{"formula": "HfSc5Ru4Ni2", "sg": "I4/mmm", "xc": "MACE-MPA-0 (machine-learned potential)", "transverse speed of sound in a polycrystal [km/s]": 2.914, "elastic Debye temperature [K]": 380.7}
{"formula": "trigonal ordered Ga0.5Al0.5P0.75As0.25(11-20)", "sg": "P3m1, No. 156", "case": "3.9 Å film", "xc": "DFT (LDA)", "electron affinity [eV]": 4.03}